Q: What does DFT (r2SCAN) give for amorphous WSi2 with one W atom replaced by Sb (site-averaged) (remark: not checked against measurements; a learned potential made the glass; some hops differ from the host atom's; sites were chosen for an easy hop of the host's atom)?
A: The binding energy to a neighbouring W vacancy (positive if they attract) is 1.10 eV and the activation energy of the vacancy hop relative to W's own (barrier difference less binding) is -2.22 eV.

Task: estimate the PBEsol on r2SCAN geometries result for amorphous W4N with one W atom replaced by Nb (site-averaged) (remark: not checked against measurements; a learned potential made the glass; only 2 sites gave a value; sites were chosen for an easy hop of the host's atom).
Answer: binding energy to a neighbouring W vacancy (positive if they attract) 0.16 eV and activation energy of the vacancy hop relative to W's own (barrier difference less binding) -0.75 eV

Task: estimate the PBEsol on r2SCAN geometries result for Ag on W's site in amorphous W50Si20N30 (mean over sites) (remark: not checked against measurements; a learned potential made the glass; only 1 site gave a value; sites were chosen for an easy hop of the host's atom).
Answer: binding energy to a neighbouring W vacancy (positive if they attract) 0.58 eV and activation energy of the vacancy hop relative to W's own (barrier difference less binding) -2.24 eV

Q: What does PBEsol on r2SCAN geometries give for amorphous W36Si14N50 with one W atom replaced by Ta (site-averaged) (remark: not checked against measurements; a learned potential made the glass; some hops don't start from their lowest state; sites were chosen for an easy hop of the host's atom)?
A: The binding energy to a neighbouring W vacancy (positive if they attract) is 0.21 eV, the barrier to hop into a neighbouring W vacancy is 1.33 eV and the activation energy of the vacancy hop relative to W's own (barrier difference less binding) is -0.37 eV.